First-principles data

Task: estimate the PBEsol result for a rocksalt MgO/ZnO (001) superlattice (1/1 cation monolayers per period, no external stress, P4/mmm phase, a ≤ b in pseudocubic notation) (remark: not checked against measurements).
Answer: a 4.244 angstrom, b 4.244 angstrom, c lattice parameter 4.235 angstrom and cell volume divided by the number of formula units 19.07 Å3

Q: What does RPBE on PBEsol geometries give for bismuth replacing gold at the 60-degree (1/2)⟨110⟩ dislocation in cubic gold (Au) (space group #225) (Burgers vector b = 1/2⟨110⟩, ξ = ⟨110⟩, glide on (111), linear defect density of 1 per 8.7 Å) (remark: the same calculation in r2SCAN missed its lab check in other metals)?
A: The Eb to the dislocation, positive if attractive is 0.33 eV.

Q: What does r2SCAN with a full core hole give for an O atom (neighbours Ga at 1.88 Å (which has 5 O), In at 2.16 Å (5 O), In at 2.20 Å (5 O), Ga at 2.20 Å (5 O); 1.39 Å from the defect) at an O vacancy (charge 0; the missing O was bonded to 2 In and 2 Ga; nearest metals In at 1.8 Å, Ga at 2.1 Å, Ga at 2.1 Å, In at 2.6 Å and Ga at 3.3 Å) in amorphous In-Ga oxide (In:Ga = 1:2) (1 eV broadening, energy scale calibrated to ZnO's measured peak) (remark: such values missed their lab check; a learned potential made the glass)?
A: The O K-edge absorption onset at a cross section of 0.25 Mb is 532.09 eV, the spectral centroid Ec of the oxygen K-edge absorption in the range 528 to 548 eV is 538.44 eV, the location of the 1st of 4 maxima in the O K-edge absorption cross-section is 533.5 eV, the energy of the 2nd of 4 peaks in the O K-edge XANES is 534.9 eV, the photon energy at the 3rd of 4 O K-edge absorption maxima is 540.0 eV and the energy of the 4th of 4 peaks in the oxygen K-edge X-ray absorption spectrum is 542.4 eV.

Q: What does r2SCAN+rVV10 give for a surface In atom (bonded to 3 P, and to N of the adsorbate; 0.1 Å below the adsorbate-free surface's top heavy atom) beside the adsorbed product of the step NH3 → NH2* + H* (NH3 dissociates at a bond to H) on bare InP(110) surface (coverage 0.68 × 10¹⁴ cm⁻²) (remark: the product may have lower forms)?
A: The shortest In–P bond is 2.53 angstrom, the largest bond length d(In–P) is 2.66 angstrom and the In–N bond length to the adsorbate is 2.07 angstrom.

Task: estimate the r2SCAN ΔSCF result for an In atom (with a share of the trapped electrons; neighbours O at 2.15, 2.19, 2.25, 2.29 and 2.37 Å; nearest metal Zn at 2.88 Å; 2.88 Å from the defect) at interstitial H (charge -1; as a hydroxyl; nearest metals Zn at 2.5 Å, In at 2.7 Å, In at 2.9 Å, In at 2.9 Å and In at 3.1 Å) in a-In-Zn-O (cation ratio In:Zn = 5:1) (remark: not checked against measurements; a learned potential made the glass; it may ionize in a larger cell; metals trap two of the electrons, and in HSE06 such forms are almost never as stable as charge +1; includes a lasting rearrangement of the glass; without the cell's charged background, about 0.2 eV higher per unit of positive charge).
Answer: ΔBE(In 3d) relative to the In mean in the defect-free film -0.63 eV

Task: estimate the HSE06 on r2SCAN geometries result for an O atom (bonded to 3 In and 1 Ga; 3.41 Å from the defect) at interstitial H (charge -1; as a hydroxyl; nearest metals In at 2.5 Å, In at 2.5 Å, In at 2.8 Å, In at 3.0 Å and In at 3.3 Å) in a-In-Ga-O (cation ratio In:Ga = 3:1) (remark: such values missed their lab check; a learned potential made the glass; it may ionize in a larger cell; metals trap two of the electrons, and in HSE06 such forms are almost never as stable as charge +1; includes a lasting rearrangement of the glass).
Answer: ¹⁷O NMR quadrupolar coupling parameter C_Q 2.40 MHz

Q: What does r²SCAN give for an O atom (bonded to 3 Ga; 2.92 Å from the defect) at an O vacancy with one H 2.9 Å away (charge -1; as H on metal; the missing O was bonded to 3 Ga; the metals nearest to the vacant site are Ga at 1.3 Å, Ga at 1.6 Å, Ga at 2.6 Å, Ga at 3.5 Å and Ga at 3.5 Å) in Ga2O3 with an amorphous structure (remark: not checked against measurements; a learned potential made the glass; metals trap two of the electrons; without the cell's charged background, about 0.2 eV higher per unit of positive charge; with the core hole its sign may differ)?
A: The initial-state chemical shift of the O 1s binding energy from its mean in the defect-free film is -0.24 eV and the ΔEB(O 1s, initial state) with respect to the same site in the defect-free cell is -0.07 eV.

Q: What does r²SCAN give for the 15 O atoms (those within 4 Å of the defect) at an O vacancy holding one H (charge +1; as H on metal; the missing O was bonded to 1 In and 3 Zn; nearest metals Zn at 2.1 Å, Zn at 2.2 Å, Zn at 2.4 Å, In at 2.4 Å and Zn at 3.1 Å) in a-In-Zn-O (cation ratio In:Zn = 1:5) (remark: not checked against measurements; a learned potential made the glass; without the cell's charged background, about 0.2 eV higher per unit of positive charge)?
A: The average O 1s XPS binding-energy shift (initial-state approximation, referenced to the same atoms without the defect) is 0.19 eV.

Task: estimate the HSE06 on r2SCAN geometries result for an O atom (bonded to 2 In, 1 Ga and 1 Zn; 2.80 Å from the defect) at an O vacancy holding one H (charge -1; as H on metal; the missing O was bonded to 3 In and 1 Zn; nearest metals Zn at 1.7 Å, In at 1.9 Å, In at 2.0 Å, In at 2.4 Å and Ga at 3.7 Å) in non-crystalline In–Ga–Zn oxide with [In]:[Ga]:[Zn] = 2:1:1 (remark: such values missed their lab check; a learned potential made the glass; it may ionize in a larger cell; metals trap two of the electrons, and in HSE06 such forms are almost never as stable as charge +1).
Answer: ¹⁷O NMR quadrupolar coupling parameter C_Q 1.10 MHz

Task: estimate the HSE06 result for a nearest-neighbor Te(As)–V(Ga) pair in zinc-blende gallium monoarsenide (space group #216) (ground-state configuration in each charge state) (remark: the spin is unsure).
Answer: CTL (0/-1) referenced to the valence band edge, cell volume changed hydrostatically by -1.5% 0.259 eV, CTL (0/-1) referenced to the valence band edge, cell volume changed hydrostatically by +1.5% 0.286 eV, (0/-1) transition level above the valence band maximum under +2% biaxial (001) in-plane strain, for the lowest-energy orientation 0.186 eV, CTL (0/-1) from the valence band edge at -1% strain, [110] uniaxial loading, most favourable orientation 0.204 eV and CTL (0/-1) from the valence band edge at +1% strain, [110] uniaxial loading, most favourable orientation 0.244 eV

Q: What does HSE06 give for a nearest-neighbor B(Al)–Be(Al) pair in wurtzite aluminium nitride (charge 0, spin 1/2, about C1 symmetry, nucleus: Al with 4 N at 1.87 to 1.95 Å, 1.95 Å from the atom with the most spin)?
A: The aluminum-27 nuclear quadrupole coupling eQV_zz/h is 5.53 MHz, the quadrupolar asymmetry parameter ηQ is 0.39, the site spin magnetisation (Voronoi-cell integration) is -0.001 electrons, the Ns↑ − Ns↓ in the atom's PAW sphere is -0.003 electrons, the PAW-sphere p spin population of the atom is -0.005 electrons and the Nd↑ − Nd↓ in the atom's PAW sphere is 0.003 electrons.

Task: estimate the RPBE result for interstitial N at the Σ5 (310)[001] symmetric tilt grain boundary in fluorite NiSi2 (one solute atom per 0.92 nm²) (remark: not checked against measurements; may depend strongly on the coverage; the fracture surfaces are metastable; the cut leaves faces that lie above the crystal's plain ones).
Answer: Rice-Wang embrittlement energy per solute atom, signed negative for embrittlers and positive for cohesion enhancers, solute not redistributed after cleavage 0.16 eV

Q: What does PBE0-D3(BJ)/SMD//B3LYP-D4 give for hydrolysis of the Si–O bond in the SiO2 cluster model Si(OH)2F-OSiH3 by H2O in aqueous solution (+4 explicit H2O, pure H2O, associative) (remark: this method missed its lab check; in ωB97M-V/SMD it lies below a neighboring minimum, so is no barrier from that side)?
A: The G(TS2) − G(separated reactants) for H transfer at 25 °C is 37.6 kJ/mol.

Task: estimate the r2SCAN molecular dynamics result for the recoil ejection of H from the surface of (100) face of silicon, 2×1 reconstructed and covered with one hydrogen per dimer atom, after gaining 5.1 HCl units per square nanometer (1.18 nm² slab at 0 K, H launched at 4.123 eV along the outward normal from 1.55 Å below the top atom, 1 bond to substrate Si, single run).
Answer: max. H restoring force 2.81 eV/Å, height of the H atom above its initial position when the force peaks 0.89 angstrom, polar emission angle as the H comes clear of the surface 69 deg, in-plane Ek of the H recoil as it escapes the surface 0.16 eV, slab kinetic energy as the H atom clears the surface 0.08 eV and Δr_max of the slab atoms as the ejected H comes clear 0.47 angstrom

Task: estimate the rev-vdW-DF2 result for SiHCl3 coadsorbed with a pre-existing acetylacetonate adlayer (1.9 acac per nm²) on a Ni/Si-terminated NiSi(111) slab (1.54 nm² cell, acac: acetylacetonate) (remark: this method missed its lab check on clean surfaces; the clean surface's cell may differ in width).
Answer: adsorption energy penalty vs. the clean surface (positive = weaker binding) -0.08 eV

Q: What does binary-encounter-Bethe (BEB) theory on G0W0 levels//ωB97X-D3(BJ) give for gaseous C2N2 (name: cyanogen) (remark: not checked against measurements)?
A: The electron-impact TICS at 200 eV is 4.94 Å², the electron-impact TICS at 500 eV is 3.02 Å² and the electron-impact TICS at 1000 eV is 1.86 Å².

Q: What does r2SCAN+rVV10 give for Zr(NMe2)4 adsorbed on bare TiN(111), ending in Ti (adsorbed without dissociation, 0.68/nm²) (remark: the slab's magnetism is unchecked; the slab's magnetism is probably much exaggerated; at best metastable, as a reacted form is lower in r2SCAN+rVV10; some Bader basins are ill defined)?
A: The adsorbate net charge from Bader analysis is -1.13 e.

Task: estimate the PBEsol result for intragranular diffusion of Ta in bulk Ru (remark: the same calculation in r2SCAN missed its lab check).
Answer: ΔE_sub of Ta relative to the most stable Ta state there 0.00 eV and energy of the Ta_Ru–V_Ru pair relative to the most stable Ta state there 2.93 eV

Q: What does BEEF-vdW on rev-vdW-DF2 geometries give for an ordered monolayer of the phosphonic acid C8H19O3P (R-PO(OH)2 → RPO3* + H2, R = octyl) on (111) face of bare platinum (remark: not checked against measurements; a small difference, which magnifies errors)?
A: The energy change per molecule added on taking the packing density from 3.75 to 4.28 per nm² (negative if energy is released) is 0.7 eV and the energy change per molecule added on taking the packing density from 4.28 to 5.00 per nm² (negative if energy is released) is 1.6 eV.

Q: What does HSE06 on r2SCAN geometries give for an O atom (neighbours Ga at 1.95 Å (which has 5 O), Ga at 2.11 Å (4 O), In at 2.18 Å (4 O), In at 2.32 Å (6 O); 2.69 Å from the defect) at an O vacancy with one H 3.1 Å away (charge 0; as H on metal; the missing O was bonded to 1 In and 2 Ga; the metals nearest to the vacant site are Ga at 1.9 Å, Ga at 2.2 Å, In at 2.2 Å, Ga at 2.6 Å and Ga at 3.5 Å) in a-In-Ga-O (cation ratio In:Ga = 1:1) (remark: a learned potential made the glass; it may ionize in a larger cell; this form is never the stable one in HSE06)?
A: The Ns↑ − Ns↓ in the atom's PAW sphere is 0.015 electrons and the atomic p spin population (PAW sphere) is 0.083 electrons.

Task: estimate the HSE06 result for a Na(Al) center in cubic ordered AlSb0.75As0.25 (space group #215) (ordered alloy) (remark: spin-orbit coupling matters here, and is left out).
Answer: (−1/−2) double acceptor level above the valence band 0.66 eV and (−1/−2) double acceptor level below the conduction band 0.77 eV

Q: What does PBEsol give for N diffusion along the Cu(111)/Al-terminated α-Al2O3(0001) coincidence interface (commensurate 13:4 interface supercell, rotated 13.9°, Al2O3 strained -4.2%/-4.2%) (remark: the same calculation in r2SCAN missed its lab check; an idealized interface; the cell's two interfaces act on each other across the thin layer)?
A: The ΔE_sub of N relative to the most stable N state there is 0.04 eV and the energy of interstitial N above the most favourable N configuration there is 0.00 eV.

Q: What does optB88-vdW//rev-vdW-DF2 give for SiH3SiH2SiH2 on CH3O-covered, Si-terminated NbSi2(10-12) (CH3O coverage 7.8 nm⁻²) (periodic surface cell of 1.53 square nanometres) (remark: the same calculation in rev-vdW-DF2 missed its lab check on clean surfaces; the surface itself rearranges; the layer rearranges into a higher form than its reference, and a lower one may exist; an adsorbed state may be short-lived)?
A: The adsorption energy penalty vs. the clean surface (positive = weaker binding) is 1.75 eV.

Q: What does RPBE on r2SCAN geometries give for vacancy-mediated migration of rhodium in cubic ruthenium monosilicide (RuSi) (space group #221) (at a Ru lattice site with a paired Ru vacancy, rich limits bounded by the pure elements or by spontaneously forming vacancies, no competing compounds included) (remark: the same calculation in r2SCAN missed its lab check; an upper bound; sensitive to the numerical settings; diffusion in real samples may be far faster)?
A: The Ea for diffusion, equilibrium cv, Ru-rich is 4.62 eV and the Ea for diffusion, equilibrium cv, Si-rich is 4.15 eV.